Simulation summary

formula, space group, system, functional, remark, result
AlCaMgPt2 (100) surface, "I-4m2, no. 119", film 12.3 angstroms in thickness, GGA-PBEsol, -, density of electronic states g(E) within roughly 0.2 eV on either side of the Fermi level 0.399 states/eV per atom
Ga2Mg5Rh4 (001) surface, "P-1, no. 2", film 22.4 angstroms in thickness, r²SCAN, -, vacuum work function 4.36 eV
CuGeTi, "P63mc, no. 186", "neutral Cu(Ge) center, periodic cell with 36 atoms", r2SCAN+SOC, -, density of electronic states g(E) within roughly 0.4 eV on either side of the Fermi level 0.468 states/eV per atom
AlCuSTe, "Cc, no. 9", -, GAM, -, E_form -0.16 eV atom⁻¹
Ir2Sn2Zn (0001) surface, "P-3m1, no. 164", film 11.0 angstroms in thickness, HSE, -, density of electronic states g(E) within roughly 0.2 eV on either side of the Fermi level 0.301 states/eV per atom
ordered In0.375Ga0.125Al0.5P, "P3m1, no. 156", "neutral Ga(In) center (site 1 of 3), 48-site supercell, all Δμ = 0 relative to the elemental phases", PBEsol+D3, doubtful: it includes the strain energy of another functional's geometry, formation energy E_f -0.36 eV
Co4Ge4Sn2Y (100) surface, "I-42m, no. 121", film 9.8 angstroms in thickness, rev-vdW-DF2, doubtful: it includes the strain energy of another functional's geometry, surface energy σ 1.60 J/m²
Ba4As2ClI, P2/m, "S substituting for Cl, 1 in 4", GAM, doubtful: it includes the strain energy of another functional's geometry, substitution energy 1.42 eV
Al, I4/mmm, -, M11-L, doubtful, density of electronic states g(E) within roughly 0.4 eV on either side of the Fermi level 0.364 states/eV per atom
InNbTa (100) surface, "I4mm, no. 107", film 8.7 angstroms in thickness, r²SCAN, -, density of electronic states g(E) within roughly 0.2 eV on either side of the Fermi level 1.028 states/eV per atom
NbMo3Cu2Al6, P3m1, -, optB88-vdW, -, density of electronic states g(E) within roughly 0.4 eV on either side of the Fermi level 0.446 states/eV per atom
yttrium scandate, "R3, no. 146", "neutral V(O) center (site 1 of 2), 30-site supercell, all Δμ = 0 relative to the elemental phases", SevenNet-l3i5 (machine-learned potential), -, formation energy E_f 6.90 eV